DFT results

With DFT-r2SCAN, we obtain for an O atom (bonded to 2 In, 1 Ga and 1 Zn; 3.59 Å from the defect) at an O vacancy holding one H (charge +1; as H on metal; the missing O was bonded to 2 In and 1 Zn; nearest metals In at 2.1 Å, In at 2.1 Å, Zn at 2.3 Å, Ga at 2.9 Å and Zn at 3.1 Å) in amorphous InGaZnO4 (a-InGaZnO4) (remark: not checked against measurements; a learned potential made the glass; the structure isn't a minimum in HSE06; without the cell's charged background, about 0.2 eV higher per unit of positive charge; with the core hole its sign may differ) an initial-state O 1s binding-energy shift (relative to its element's mean in the defect-free film) of -0.29 eV and an initial-state O 1s binding-energy shift (relative to the same atom without the defect) of 0.04 eV.